{"formula": "NiSnY", "sg": "No. 62", "xc": "DFT (r2SCAN)", "net magnetic moment μ [Bohr magnetons per atom]": 0.00}
{"formula": "CsSiHSe", "sg": "P21/m", "xc": "hybrid DFT (HSE06)", "calculated E_gap [eV]": 1.45}
{"formula": "RbScTe2", "sg": "No. 166", "xc": "hybrid DFT (HSE06)", "calculated Eg^dir [eV]": 2.27}
{"formula": "Li3Pd", "sg": "Fm-3m", "case": "(111) surface", "xc": "DFT (r2SCAN)", "surface energy per unit area [J m⁻²]": 0.70}
{"formula": "ScRhSi", "sg": "Pnma", "case": "(101) surface", "xc": "PET-MAD, on structures that it relaxed and DFT didn't", "remark": "on (101), with the saddle 0.06 eV below the gas", "dissociative adsorption barrier of gas-phase N2 (MLIP, on MLIP-relaxed structures) [eV]": 0.00}
{"formula": "NdCdPO", "sg": "R-3m", "xc": "hybrid DFT (HSE06)", "remark": "4f levels left out", "calculated E_gap [eV]": 1.92}
{"formula": "HfZr2", "sg": "P6/mmm", "xc": "DFT (r2SCAN)", "net magnetic moment μ [Bohr magnetons per atom]": 0.00}
{"formula": "B2Ir3Pa", "sg": "No. 191", "xc": "DFT (r2SCAN)", "formation energy ΔEcp relative to the most competing phases [meV per atom]": -37}